Simulation summary

crystal, symmetry, case, functional, remark, result
trigonal AgCuIr3Ru5, P3m1, -, PBEsol, -, formation energy from the elements 0.16 eV atom⁻¹
Cu2AlBS4, I-4, "(100) surface, 5.1 Å film", MS1, doubtful: it includes the strain energy of another functional's geometry, E_surf 0.77 J/m2
PbBi2SnO6, R-3, "neutral Sn-on-Pb antisite, 40-atom cell, from the pure elements", SevenNet-0 (machine-learned potential), -, energy of formation 0.16 eV
hexagonal N2PSbTi4, P-6m2, "neutral Sb vacancy, 32-atom cell", TM, -, density of states N(E) averaged over approximately E_F ± 0.4 eV 0.546 states/eV per atom